Computed values

compound & space group & case & method & result \\
\hline
Ta$_{2}$VO$_{6}$ & P4$_{2}$/mnm, #136 & - & HSEsol & ε$_{∞}$ 5.83; min. optical phonon freq. (Γ point) 47 cm-1; frequency of the highest optical mode at the Γ point (LO–TO splitting included) 880 cm-1; maximum principal value of the tantalum Born effective charge tensor 8.67 e; largest principal refractive index 2.58 \\
TiMo$_{2}$ & P$\bar{3}$m1, #164 & (11$\bar{2}$0) surface & r2SCAN+rVV10 & E$_{surf}$ 2.93 J/m2 \\
LaThSbSiO4 & Pbcm & - & DFT (r2SCAN) & cell volume per atom 16.6 A^3/atom \\
CaZn$_{10}$In & I4$_{1}$/amd, #141 & - & r2SCAN with the coupling to phonons & electronic heat capacity coefficient γ$_{el}$ (r2SCAN functional) 7.57 mJ/(mol K²) \\
Ac$_{3}$ThBi$_{4}$ & R$\bar{3}$m, #166 & - & DFT (r2SCAN) & net spin moment 0.00 μB per atom \\
Ti$_{7}$O$_{11}$ & C2/m, #12 & - & DFT (r2SCAN) & G-modulus 97 GPa; tensile modulus 247 GPa \\
SrB$_{2}$C$_{8}$ & Ima2, #46 & temperature: 300 & Boltzmann equation in r2SCAN & directionally averaged lattice thermal conductivity κ$_{L}$ at room temperature from the r2SCAN phonon BTE 47.29 W/(m K); lattice thermal conductivity along the least conductive direction at room temperature (r2SCAN) 5.41 W/(m K); lattice thermal conductivity anisotropy κ$_{max}$/κ$_{min}$ at room temperature (r2SCAN) 14.4; mode-averaged phonon linewidth normalized by frequency at room temperature with the r2SCAN meta-GGA 0.7 %; proportion of κ$_{L}$ due to wave-like phonon tunnelling at room temperature (Boltzmann equation, r2SCAN) 3.22 % \\
MgZn$_{2}$O$_{3}$ & I$\bar{4}$m2, #119 & temperature: 300, mass of: Mg, mass: 180.9 & Boltzmann equation in PET-MAD, on a structure that the potential relaxed and DFT didn't, with Mg's mass set to 180.9 & average lattice thermal conductivity at room temperature from the Boltzmann transport equation (machine-learned potential, mass of one element changed) 28.40 W/(m K); lattice thermal conductivity along the most conductive direction at room temperature from the Boltzmann transport equation (machine-learned potential, atomic mass of one element changed) 32.28 W/(m K); lowest directional κ$_{L}$ at room temperature from the phonon Boltzmann transport equation using a machine-learning interatomic potential, with one element's mass modified 20.62 W/(m K); MLIP-BTE phonon thermal conductivity anisotropy factor (highest/lowest direction) at room temperature with one element's atomic mass modified 1.57; mean lattice thermal conductivity κ$_{l}$ at room temperature from Boltzmann transport using an ML potential, with all elements monoisotopic and one assigned a different mass 33.11 W/(m K); mean relative phonon linewidth at room temperature (BTE, machine-learning potential, one element's mass changed) 0.62 % \\
BeGeS2Cl2 & I41/a & temperature: 300 & DFT (r2SCAN) & lattice thermal conductivity along [001] at room temperature obtained by solving the BTE with r2SCAN force constants 0.84 W/(m K) \\
B1 YbTe & - & (100) surface & r2SCAN+rVV10 & E$_{surf}$ 0.57 J/m2 \\
K$_{2}$Hg$_{2}$CdS$_{4}$ & Pbcn, #60 & - & r2SCAN+rVV10 & bulk modulus 30 GPa \\
Sc$_{3}$C$_{4}$ & P4/n, #85 & - & DFT (r2SCAN) & formation energy per atom -0.49 eV atom⁻¹ \\